- unsupported 8-cation-layer Hf0.5Zr0.5O2 (112) slab cleaved from the tetragonal P42/nmc phase, indices based on a 3.6 × 3.6 × 5.2 Å unit cell, alternating Hf/Zr layers, 1 substitution(s) of 2 F for one O per 37 Å² on each side: r²SCAN+rVV10 (remark: not checked against measurements) energy of the parent bulk crystal relative to the bulk monoclinic (P21/c) phase 94.9 meV per cation
- Pca2_1 ZrO2 (011) slab in vacuum (8 cation layers), P ∥ c, 3 × (O → NH) per face, 38 Å² cell: r²SCAN+rVV10 (remark: not checked against measurements) energy of the parent bulk crystal relative to the bulk monoclinic (P21/c) phase 34.8 meV per cation
- unsupported 8-cation-layer HfO2 (100) slab cleaved from the tetragonal P42/nmc phase, planes indexed using lattice constants 3.6, 3.6, 5.2 Å, after adsorption of 4 H2O on each face of the 37 Å² cell: r²SCAN+rVV10 (remark: not checked against measurements) energy of the parent bulk crystal relative to the bulk monoclinic (P21/c) phase 127.8 meV per cation